hexagonal LiAg (P-6m2), at the lattice parameters of LiPt; PBEsol; mean NN distance: 2.628 angstrom; average distance from the Ag site to its 12 nearest neighbors: 2.673 angstrom
trigonal NiCuSn2 (P-3m1), at the lattice parameters of AuCuSn2; PBEsol; mean NN distance: 2.665 angstrom; average distance from the Ni site to its 8 nearest neighbors: 2.689 angstrom